ωB97X-D3(BJ) gives gaseous AlMe3(SMe2) (name: (dimethyl sulfide)trimethylaluminium) a Hirshfeld charge on the Al atom of 0.40 e, a Hirshfeld charge on each methyl ligand of -0.24 e and a Hirshfeld charge on the dimethyl sulfide ligand of 0.32 e.
a mean-field microkinetic model on RPBE//rev-vdW-DF2 (worse than guessing on published processes) gives thermal Ru ALD on a Ru(0001) substrate with CpRuMe(CO)2 as the precursor and O2 followed by NH3 as co-reactants (doses: 10 Pa for 2 s then 100 Pa for 10 s then 100 Pa for 10 s, with 5 s purges) (remark: this model missed its lab check; the model has no sink for the precursor's carbon, so any that stays limits growth; no sign that the precursor is stable; near this end, etching may be this functional's error) a highest temperature of the ALD window (scanned from 50 to 400 °C) of 325 °C.
r2SCAN with HSE06 band edges gives C on Ge's site in diamond-cubic Ge in Fd-3m (remark: this method missed its lab check) an only stable charge of 0.00 e.
r2SCAN+rVV10 predicts that the band of the rock of CH3 bonded to Si (mixed with the antisymmetric Si-C stretch of CH3 bonded to Si; the 3rd highest in wavenumber of 3 such; 3 modes per cell) at the reacting site after the step SiMe3Cl → SiMe3* + Cl* on clean silicon (100) surface with p(2×2) dimer buckling (1.2 nm² cell) (remark: the product may have lower forms) has a harmonic wavenumber of the band's lowest mode of 677 cm-1 and a harmonic wavenumber of the band's highest mode of 699 cm-1.
HSE06 on r2SCAN geometries gives an O atom (bonded to 1 In, 1 Ga and 1 Zn; 3.06 Å from the defect) at an O vacancy holding one H (charge +1; as H on metal; the missing O was bonded to 2 In and 2 Zn; nearest metals In at 2.0 Å, Zn at 2.2 Å, In at 2.2 Å, Zn at 2.3 Å and Ga at 3.4 Å) in amorphous InGaZnO4 of low density (5.24 g/cm³) (remark: such values missed their lab check; a learned potential made the glass) a quadrupole coupling C_Q of ¹⁷O of 4.84 MHz.
HSE06 predicts that a B substitutional on Si (BSi) in alpha-quartz silicon dioxide in P3221 (in its lowest form at each charge) (remark: the supercell may bias an open shell's anisotropy; not checked against measurements) has a change in formation energy at a hydrostatic volume change of -1.5% (charge 0) of -18 meV, a change in formation energy at a hydrostatic volume change of +1.5% (charge 0) of 18 meV, a change in formation energy at -2% biaxial strain in the (001) plane (charge 0) of -50 meV, a change in formation energy at +2% biaxial strain in the (001) plane (charge 0) of 44 meV, a change in formation energy at -1% strain under uniaxial stress along [100] in the most favourable orientation (charge 0) of -40 meV and a change in formation energy at +1% strain under uniaxial stress along [100] in the most favourable orientation (charge 0) of -11 meV.
r2SCAN+rVV10 gives the etch step (*N)2(*NH)TiF + HF(g) → (*N)2TiF2···*NH2 (HF adding across the Ti-N back bond (to *NH); Ti in place of the reacting Si atom) on β-Si3N4(0001) slab capped with 6.0 NH2/nm² and 6.0 NH/nm² (1.50 nm² cell) (remark: so low a frequency is only rough) a lower bound on the transition state's imaginary frequency of 95 cm-1.
r2SCAN+rVV10 gives the etch step *WCl3 + *Cl → WCl4(g) (the W is an adatom, and takes Cl from the terrace) on W(110) with 3.5 Cl/nm² on the terrace (1.13 nm² cell) (remark: not checked against measurements; the open-shell product is less sure) a reaction energy (to the separated products) of 6.06 eV.